DFT results

Calculations on a vacuum-separated Hf0.5Zr0.5O2 (100) slab containing 8 cation planes and constructed from the tetragonal structure (space group P42/nmc) (Miller indices referred to a 3.6 × 3.6 × 5.2 Å cell, alternating Hf and Zr planes, under +3% biaxial strain, clean surfaces) with PBEsol on r2SCAN+rVV10 geometries (remark: not checked against measurements; it may have no barrier to the lower form; only metastable) yield a surface energy γ (mean of both faces, relative to the equally strained crystal) of 1.58 J/m², a relative energy (unstrained monoclinic P21/c bulk taken as zero) of 640.0 meV per cation and an abs. face-to-face vacuum-level offset of 0.00 eV.